- a-In₂O₃ with interstitial H: HISS (remark: a learned potential made the glass; not checked against measurements; leaves out levels buried in the valence band; some of its traps are shallow in r2SCAN, and may ionise in a larger cell) standard deviation over sites of the filled Kohn-Sham defect level (charge -1, as a hydroxyl beside two trapped electrons) 0.41 eV
- CH₃C(O)O/Cu(111) adsorption system: r²SCAN+rVV10//rev-vdW-DF2 (remark: the same calculation in rev-vdW-DF2 missed its lab check) E_form (ref. CH₄(g), H₂O(g), H₂(g)) 1.74 eV
- the aqueous cleavage of the Ge-Si bond of GeH3-SiH3 (a cluster model of SiGe) by HF, 3 further explicit waters, etchant at 1 mol/L, direct path with no adduct: B3LYP-D4/C-PCM (remark: this method missed its lab check; ωB97M-V's barriers for Ge and SiGe are far above those from measured etch rates) Gibbs free energy at 25 °C of the upper point relative to the lower point (points taken from the ωB97M-V barrier) 179.0 kJ mol⁻¹
- silanol-terminated alpha-cristobalite SiO₂ (101) surface, 4.9 OH nm⁻², all single silanols, etch step (*O)2Si(OH)2 + H2O(g) + H2O(g) → (*O)Si(OH)3 + *OH + H2O(g) (H2O breaking the Si-O back bond, with a second H2O as the proton's relay; once the site has reacted with 1 H2O), 1.63 nm² supercell: HSE06-D3(BJ)//r²SCAN+rVV10 (remark: not checked against measurements) ΔE_co-ads of the two molecules prior to reaction (negative means binding) -1.39 eV, reaction energy ΔE = E(separated products) − E(separated reactants) -0.13 eV, reaction energy ΔE = E(separated products) − E(separated reactants), best site found -0.28 eV, final-state energy before desorption, relative to the separated reactants -0.76 eV, desorption energy of the product molecule 0.63 eV
- amorphous In-Ga-Zn-O (In:Ga:Zn = 2:1:2), O atom (bonded to 4 In and 1 Zn; 3.89 Å from the defect) at interstitial H (charge -1; as H on metal; nearest metals Zn at 1.6 Å, In at 2.0 Å, Zn at 2.8 Å, Zn at 3.5 Å and Zn at 3.6 Å): r²SCAN (remark: not checked against measurements; a learned potential made the glass; usually not the lowest form at this charge; without the cell's charged background, about 0.2 eV higher per unit of positive charge; with the core hole its sign may differ) initial-state chemical shift of the O 1s binding energy from its mean in the defect-free film -0.14 eV, initial-state chemical shift of the O 1s XPS binding energy from the same atom's defect-free value 0.01 eV
- IrCl(CO)* -> Ir(CO)* + Cl* on IrSi(011) with Si termination, in the b < a < c setting: optB88-vdW//rev-vdW-DF2 (remark: this method puts whole depositions too far uphill) reaction energy E_rxn, non-interacting separate adsorbates -0.34 eV
- β-Ga₂O₃ (C2/m) with substitutional Sn_Ga at a concentration of 1.6×10²¹ cm⁻³ (4.17% of Ga sites), ordered array of neutral impurities, 6 nearest-neighbor O, pure host's r2SCAN lattice, local symmetry C_s, spin-orbit coupling neglected: LAK on r²SCAN geometries (remark: the same calculation in HSE06 missed its lab check) rigid-band optical effective mass of the undoped host along the a axis at the same electron density 0.498 m₀, conductivity effective mass along b for the undoped host with rigid bands filled to the same electron concentration 0.478 m₀, rigid-band electron optical mass normal to the (001) plane of the dopant-free host at the same carrier concentration 0.475 m₀
- (0001) surface of β-Si₃N₄ with NH₂ and NH coverages of 6.0 and 6.0 nm⁻², surface Si atom (bonded to 3 N, and to F of the adsorbate; 1.4 Å below the adsorbate-free surface's top heavy atom) beside reacted XeF2 (split into Xe (with no bond to the surface), F (with no bond to the surface) and F (on Si)), adsorbate coverage of 0.67 per nm²: PBEsol ΔSCF on r²SCAN+rVV10 geometries (remark: its lab check passed, but had no case like this; other products may be lower) E_B(Si 2p3/2) (adsorbate-free surface E_vac = 0, calibrated to one experimental line) 105.39 eV, silicon 2p3/2 core-electron binding energy shift (ΔCEBE) from the same level in the substrate 0.84 eV
- amorphous HfO₂ with 6.7 OH/nm², reaction O-H* + HfCl4 → O-HfCl3* + HCl at a full inhibitor layer of hexanethiol (bound by HexSH + OH* → C6H13S* + H2O; 4.2 per nm²), at a gas pressure of 10 Pa, in a 1.19 nm² simulation cell: transition-state theory on HSE06-D3(BJ)//r²SCAN+rVV10 (remark: not checked against measurements; from a constrained structure, not a true saddle; one patch of a glass that a learned potential made; the true top may be higher; with estimated vibrations) base-10 logarithm of the unimolecular rate constant from the adsorbed state in s⁻¹ at 250 °C 1.6
- gaseous GeClI⁻, doublet, anion of: chloroiodogermylene: ωB97X-D3(BJ) d(Ge–Cl) 2.301 Å, d(Ge–I) 2.667 Å, Cl–Ge–I angle 98 degrees
- the Σ3 (110) twist grain boundary in fcc Ag: r²SCAN (remark: not checked against measurements; a lower structure may exist) work of separation relative to the crystal's relaxed free surfaces 1.68 J/m²
- EtCOOH adsorbed on Mo(110), with half a layer of O in threefold hollows (2×1), adsorbed as the whole molecule, 0.89 per square nanometre: r²SCAN+rVV10 (remark: not checked against measurements) ΔE_ads (negative means binding) -1.54 eV